First-principles data

compound	system	theory	remark	nuclear quadrupole coupling constant C_Q of ¹⁷O [MHz]	EFG asymmetry parameter η
amorphous InGaZnO<sub>4</sub> cooled from the melt at 270 K/ps	O atom (neighbours Ga at 1.78 Å (which has 4 O), Zn at 1.93 Å (5 O), In at 2.16 Å (5 O); 2.53 Å from the defect) at interstitial H (charge -1; as H on metal; nearest metals Zn at 1.7 Å, In at 1.8 Å, Ga at 3.0 Å, Zn at 3.0 Å and Ga at 3.5 Å)	r2SCAN	such values missed their lab check; a learned potential made the glass; usually not the lowest form at this charge	5.45	0.58